DFT results

Calculations on BaMo2O5(SeO3)2 (Cmc21) with DFT-r2SCAN yield a powder SHG coefficient of 4.56 pm/V, a maximum SHG coefficient d for parallel pump and harmonic polarizations of 10.7 pm/V and a Miller's ratio of 0.225 pm/V.
With DFT-r2SCAN, we obtain for hexagonal potassium hexafluorosilicate a powder SHG coefficient of 0.05 pm/V, a maximum SHG coefficient d for parallel pump and harmonic polarizations of 0.05 pm/V and a Miller's ratio of 0.064 pm/V.
With DFT-r2SCAN, we obtain for SrAl2SiO3N2 (P212121) a powder SHG coefficient of 0.65 pm/V, a maximum SHG coefficient d for parallel pump and harmonic polarizations of 0.89 pm/V and a Miller's ratio of 0.055 pm/V.
Calculations on In3AsTeSe2 (Cm) with DFT-r2SCAN yield a powder SHG coefficient of 64.4 pm/V, a maximum SHG coefficient d for parallel pump and harmonic polarizations of 103 pm/V and a Miller's ratio of 0.159 pm/V.
With DFT-r2SCAN, we obtain for potassium iodate (R3) a powder SHG coefficient of 8.77 pm/V, a maximum SHG coefficient d for parallel pump and harmonic polarizations of 11.7 pm/V and a Miller's ratio of 0.757 pm/V.
With DFT-r2SCAN, we obtain for SrAlSi5O2N7 (P1) a powder SHG coefficient of 1.47 pm/V, a maximum SHG coefficient d for parallel pump and harmonic polarizations of 2.65 pm/V and a Miller's ratio of 0.083 pm/V.
With DFT-r2SCAN, we obtain for CsLaP4O12 (P21) a powder SHG coefficient of 0.19 pm/V, a maximum SHG coefficient d for parallel pump and harmonic polarizations of 0.38 pm/V and a Miller's ratio of 0.065 pm/V.
With DFT-r2SCAN, we obtain for MgZnS2 (Cm) a powder SHG coefficient of 3.82 pm/V, a maximum SHG coefficient d for parallel pump and harmonic polarizations of 5.42 pm/V and a Miller's ratio of 0.088 pm/V.
With DFT-r2SCAN, we obtain for Ba5(BO3)3Br (C2221) a powder SHG coefficient of 0.62 pm/V, a maximum SHG coefficient d for parallel pump and harmonic polarizations of 0.84 pm/V and a Miller's ratio of 0.062 pm/V.
Calculations on CdZnSeS (P3m1) with DFT-r2SCAN yield a powder SHG coefficient of 15.5 pm/V, a maximum SHG coefficient d for parallel pump and harmonic polarizations of 35.3 pm/V and a Miller's ratio of 0.123 pm/V.
With DFT-r2SCAN, we obtain for strontium aluminate (P6122) a powder SHG coefficient of 0.00 pm/V and a maximum SHG coefficient d for parallel pump and harmonic polarizations of 0.00 pm/V.
With DFT-r2SCAN, we obtain for Rb2TeSe2 (Cmc21) a powder SHG coefficient of 324 pm/V, a maximum SHG coefficient d for parallel pump and harmonic polarizations of 540 pm/V and a Miller's ratio of 2.064 pm/V.
With DFT-r2SCAN, we obtain for CsGeI3 (R3m) a powder SHG coefficient of 111 pm/V, a maximum SHG coefficient d for parallel pump and harmonic polarizations of 157 pm/V and a Miller's ratio of 0.565 pm/V.
Calculations on Rb2Se3 (Cmc21) with DFT-r2SCAN yield a powder SHG coefficient of 167 pm/V, a maximum SHG coefficient d for parallel pump and harmonic polarizations of 277 pm/V and a Miller's ratio of 2.463 pm/V.
Calculations on huntite-type yttrium gallium borate with DFT-r2SCAN yield a powder SHG coefficient of 1.42 pm/V, a maximum SHG coefficient d for parallel pump and harmonic polarizations of 2.05 pm/V and a Miller's ratio of 0.113 pm/V.
Calculations on Ba4SnS5 (I4) with DFT-r2SCAN yield a powder SHG coefficient of 5.15 pm/V, a maximum SHG coefficient d for parallel pump and harmonic polarizations of 6.61 pm/V and a Miller's ratio of 0.065 pm/V.